Simulation summary

HSE06 on r²SCAN geometries predicts that a Ga atom (with a share of the trapped electrons; neighbours O at 1.90, 1.95 and 2.03 Å; nearest metal Zn at 2.57 Å; 1.79 Å from the defect) at an O vacancy holding one H (charge -1; as H on metal; the missing O was bonded to 2 Ga and 1 Zn; nearest metals Zn at 1.6 Å, Ga at 1.8 Å, Ga at 1.9 Å, Zn at 3.2 Å and In at 3.3 Å) in InGaZnO<sub>4</sub> (amorphous) (remark: such values missed their lab check; a learned potential made the glass; it may ionize in a larger cell; metals trap two of the electrons, and in HSE06 such forms are almost never as stable as charge +1) has a C_Q(⁷¹Ga) of -28.6 MHz and an EFG asymmetry parameter η of 0.52.